Calculated properties

r2SCAN+rVV10 gives Zr2N2Te (I4/mmm) a total magnetic moment per atom of 0.00 μ_B/atom.

r2SCAN predicts that Sc2RuTe2 (I-42d) has a total magnetic moment per atom of 0.00 μ_B/atom.

HSE06 gives Nb₂Mo₃O₁₄ (C2) a total magnetic moment per atom of 0.00 μ_B/atom.

r2SCAN gives Ba₈Sr₈Ca₇GdMo₈O₄₇N (P1) (remark: the magnetic order is undecided) a total magnetic moment per atom of 0.09 μ_B/atom.

r2SCAN predicts that MgTaZn6 (Fm-3m) has a total magnetic moment per atom of 0.00 μ_B/atom.

r2SCAN gives Be₂Sn₂AsP₃ (C2) a total magnetic moment per atom of 0.00 μ_B/atom.

r2SCAN predicts that SrAgGa₆ (P4/mmm) has a total magnetic moment per atom of 0.00 μ_B/atom.

r2SCAN predicts that CaNiSi₂O₆ clinopyroxene has a total magnetic moment per atom of 0.00 μ_B/atom.

r2SCAN gives Ni₇Cu₄Al (Pmmm) (remark: the magnetic order is undecided) a total magnetic moment per atom of 0.20 μ_B/atom.

r2SCAN gives NdPtSb (P6₃mc) (remark: 4f moments left out) a total magnetic moment per atom of 0.00 μ_B/atom.

r2SCAN gives Rb3TlSn4O6 (R3) a total magnetic moment per atom of 0.00 μ_B/atom.

r2SCAN predicts that Cu₆PtO₈ (Immm) has a total magnetic moment per atom of 0.13 μ_B/atom.

r2SCAN predicts that Ag2InBSe4 (I-4) has a total magnetic moment per atom of 0.00 μ_B/atom.

r2SCAN+rVV10 predicts that alpha-lanthanum disulphide has a total magnetic moment per atom of 0.00 μ_B/atom.

r2SCAN gives Cu₃MgCdIn₃Si₄S₁₆ (Pc) a total magnetic moment per atom of 0.00 μ_B/atom.

r2SCAN+rVV10 gives chalcopyrite lithium aluminum ditelluride a total magnetic moment per atom of 0.00 μ_B/atom.

r2SCAN gives CoNiB (P4/mbm) a total magnetic moment per atom of 0.00 μ_B/atom.

HSE06 predicts that Mg2PI (Pna21) has a total magnetic moment per atom of 0.00 μ_B/atom.

r2SCAN+rVV10 gives Hg₃Te₂Se (C2) a total magnetic moment per atom of 0.00 μ_B/atom.

r2SCAN+rVV10 gives beryllium difluoride (BeF₂) (I4/mcm) a total magnetic moment per atom of 0.00 μ_B/atom.

r2SCAN predicts that Hf₄PdGe₄ (Pnma) has a total magnetic moment per atom of 0.00 μ_B/atom.

r2SCAN+U predicts that Mo2O3 (Pbca) has a total magnetic moment per atom of 0.00 μ_B/atom.

r2SCAN+rVV10 gives CsLa₂AgTe₄ (Cmcm) a total magnetic moment per atom of 0.00 μ_B/atom.

r2SCAN+rVV10 predicts that Bi₂SF₄ (P3̄m1) has a total magnetic moment per atom of 0.00 μ_B/atom.